First-principles data

BaAu2Ga2 (P4/nmm, No. 129) / r2SCAN meta-GGA / average DOS within approximately ±0.4 eV of the Fermi level: 0.519 states/eV per atom
VB2 (P-3m1, No. 164), F_B, 1 out of 36 / DFT-LDA (remark: doubtful: it includes the strain energy of another functional's geometry) / substitutional energy: 2.9 eV
Ti4Co7Ge6 (Im-3m, No. 229), Mo_Ti, 1 out of 8 / r2SCAN meta-GGA (remark: doubtful: the cells may be in different spin or electronic states, so their differences needn't come from the stated change) / average DOS within approximately ±0.4 eV of the Fermi level: 0.572 states/eV per atom / spin polarization ratio near the Fermi energy: 17.77 % / cell spin magnetic moment: 15.72 Bohr magnetons / largest on-site spin moment: 1.258 Bohr magnetons
TiPdIn (P-62m, No. 189) / r2SCAN+SOC / average DOS within approximately ±0.4 eV of the Fermi level: 0.710 states/eV per atom